When an O atom (bonded to 2 In and 2 Ga; 3.15 Å from the defect) at interstitial H (charge -1; as a hydroxyl; nearest metals In at 2.5 Å, Ga at 2.6 Å, Ga at 2.6 Å, In at 3.0 Å and Ga at 3.2 Å) in amorphous indium gallium oxide with an atomic In:Ga ratio of 1:5 is calculated with r²SCAN (remark: such values missed their lab check; a learned potential made the glass; metals trap two of the electrons, and in HSE06 such forms are almost never as stable as charge +1), the quadrupole coupling C_Q of ¹⁷O is -4.56 MHz and the field-gradient asymmetry η is 0.01.

We ran HSE06 on r²SCAN geometries on an O atom (bonded to 2 In and 1 Ga; 2.58 Å from the defect) at interstitial H (charge +1; as a hydroxyl; nearest metals In at 2.6 Å, Ga at 2.6 Å, In at 2.7 Å, In at 2.8 Å and In at 3.5 Å) in amorphous indium gallium oxide with an atomic In:Ga ratio of 2:1 (remark: such values missed their lab check; a learned potential made the glass) and found that its quadrupole coupling C_Q of ¹⁷O is 3.83 MHz.